We ran r2SCAN on an excess chlorine atom in a-Ta4N (in one cell, at the most stable site, with nearby atoms Ta 2.42, Ta 2.48, Ta 2.48, Ta 2.49, Ta 2.63, N 2.70, Ta 2.74 Å away) (remark: a most stable site has a host atom moved to another place, and a lower one may have been missed; a learned potential made the glass) and found that its QTAIM charge on Cl is -0.97 e, its Cl partial volume (approx.) is 13.2 Å³ and its maximum host-atom displacement (N atom) is 2.95 Å. We ran r²SCAN on r²SCAN+rVV10 geometries on a Cl atom (in Cl3W; bonded to W) of the adsorbed product of the step WCl4* → WCl3* + Cl* (earlier: WCl5 dissociates at its bond to Cl) on bare Ir(111) surface (at a coverage of 0.98/nm²) (remark: the product may have lower forms; a charge-transfer final state, so the main line may lie higher) and found that its Q_Bader of Cl (final state, incl. core-hole charge) is 0.03 e and its ΔN_Bader of the adsorbate (core-hole state minus ground state, overestimates charge transfer) is 0.90. We ran r²SCAN on r²SCAN+rVV10 geometries on a Cl atom (bonded to Si of the surface) of reacted MoO2Cl2 (split into ClMoO2 (on Si) and Cl (on Si)) on pristine p(2×2)-reconstructed Si(100) with buckled dimers (at a coverage of 0.85/nm²) (remark: other products may be lower) and found that its ground-state Bader charge of Cl is -0.76 e, its Q_Bader of Cl (final state, incl. core-hole charge) is -0.03 e and its ΔN_Bader of the adsorbate (core-hole state minus ground state, overestimates charge transfer) is 0.24. When a Cl atom (bonded to Mo) of intact adsorbed MoOCl4 on bare Co(0001) (coverage 1.19 per nm²) is calculated with r²SCAN on r²SCAN+rVV10 geometries (remark: at best metastable, as a reacted form is lower; a charge-transfer final state, so the main line may lie higher), the Q_Bader of Cl (final state, incl. core-hole charge) is 0.02 e and the ΔN_Bader of the adsorbate (core-hole state minus ground state, overestimates charge transfer) is 0.93. When a Cl atom (in AlCl2; bonded to Al, and to Zr of the surface; accepting an H bond from O) of the adsorbed product of the step O-H* + AlCl3 → O-AlCl2* + HCl on hydroxylated (001) face of monoclinic-phase ZrO2 bearing 7.5 bridging OH groups per square nanometer (at a coverage of 0.93/nm²) is calculated with r²SCAN on r²SCAN+rVV10 geometries (remark: the product may have lower forms), the ground-state Bader charge of Cl is -0.78 e, the Q_Bader of Cl (final state, incl. core-hole charge) is -0.01 e and the ΔN_Bader of the adsorbate (core-hole state minus ground state, overestimates charge transfer) is 0.20. We ran r²SCAN on r²SCAN+rVV10 geometries on a Cl atom (bonded to 2 Hf of the surface) of reacted SiCl4 (split into Cl3Si (on O) and Cl (on Hf)) on amorphous HfO2 with 6.7 F per nm² (coverage 0.84 per nm²) (remark: one small patch, and a learned potential made the glass; the surface is metastable, as it has a lower form; other products may be lower) and found that its ground-state Bader charge of Cl is -0.68 e, its Q_Bader of Cl (final state, incl. core-hole charge) is 0.06 e and its ΔN_Bader of the adsorbate (core-hole state minus ground state, overestimates charge transfer) is 0.24. We ran r²SCAN on r²SCAN+rVV10 geometries on a Cl atom (bonded to Hf, and to Ti of the surface; one of 3 alike) of intact adsorbed HfCl4 on clean anatase TiO2(101) surface (at a coverage of 0.86/nm²) and found that its ground-state Bader charge of Cl is -0.61 e, its Q_Bader of Cl (final state, incl. core-hole charge) is 0.05 e, its ΔN_Bader of the adsorbate (core-hole state minus ground state, overestimates charge transfer) is 0.26 and its range of initial-state Cl 2p3/2 core-level shifts among like atoms (max − min) is 0.11 eV. We ran r2SCAN on Cl migration by the interstitial mechanism in MoP (P-6m2) (on the way Cl takes a site of P and pushes that atom out, at the highest saddle for diffusion in three dimensions, Cl next to 3 P and 4 Mo, host P displaced off the lattice sites) and found that its net Bader charge of chlorine is -0.78 e and its Cl Bader volume is 13.1 Å³.